When MgIn2SnO6 (space group P-3m1) is calculated with r2SCAN+D3(BJ), the formation energy is -1.86 eV per atom.
When Hf$_2$Zr$_2$Se$_4$STe$_3$ (space group Pm) is calculated with rVV10 (remark: doubtful: the cell and its end members may not have kept one structure), the energy of mixing from Hf2Zr2S5Te3 and Hf2Zr2Se5Te3 in the Pm structure is 1.149 meV/atom.
We ran optB88-vdW on Ti3W2Al (space group P4/mmm) and found that its density of states within about 0.4 eV of the Fermi level is 1.009 states/eV per atom.
When Cu8Ga (space group I4/mmm) is calculated with PBEsol, the lowest optical phonon at the zone centre (negative if imaginary) is 141.1 cm⁻¹.
We ran r2SCAN on CuAu$_5$As$_2$ (space group I4/mmm) and found that its electron effective mass is 0.10 electron masses.
When Cd$_4$ZnSeTe$_4$ (space group I-4m2) (biaxial ε$_∥$ = -2.25%, (001) plane) is calculated with LDA, the volume is 30.7 Å³ per atom.
When K$_2$NiBr$_5$ (space group I4mm) is calculated with LDA, the largest spin moment on one atom is 0.603 μB.
We ran PET-OMAD-S (machine-learned potential) on GaAl$_2$SbAs$_2$ (space group Imm2) and found that its elastic Debye temperature is 316.5 K.
When Si$_2$CSn (space group Fmm2) (biaxial ε$_∥$ = -3%, (010) plane) is calculated with HISS, the energy relative to the unstrained cell is 29.42 meV/atom and the mean in-plane stress, positive in tension is -8.632 GPa.
When ZrTaNb$_2$N$_4$ (space group P4mm) is calculated with rVV10 (remark: doubtful: it includes the strain energy of another functional's geometry), the formation energy is -1.17 eV per atom.
We ran HSE06 on LaNiCuSi$_2$ (space group I-4m2) and found that its formation energy is -0.70 eV per atom.
We ran r2SCAN on Pt$_2$NiAl$_3$ (space group R3m) (biaxial ε$_∥$ = -0.5%, (11-20) plane) and found that its lowest optical phonon at the zone centre (negative if imaginary) is 71.29 cm⁻¹.
When Sc$_2$InAl$_3$N$_6$ (space group Pm) is calculated with GW (G0W0@HSE06), the calculated band gap is 3.03 eV.
We ran PET-MAD-S 1.6+D3(BJ) (machine-learned potential) on GaAlO3 (space group R3m) (at 0.5 GPa) and found that its volume is 10.1 Å³ per atom.
When Li$_3$AgCl$_4$ (space group R3m) (biaxial ε$_∥$ = +1%, (0001) plane) is calculated with HSE06, the calculated band gap is 4.22 eV.
We ran PBEsol on FeCoNi$_2$ (space group P4/mmm) and found that its density of states within about 0.2 eV of the Fermi level is 0.758 states/eV per atom, its mean Fermi velocity is 3.288 10⁵ m/s, its spin polarisation near the Fermi level is -53.86 %, its shear modulus (Hill average) is 115.0 GPa, its Young's modulus (Hill average) is 295.5 GPa and its elastic constant C11 is 305.7 GPa.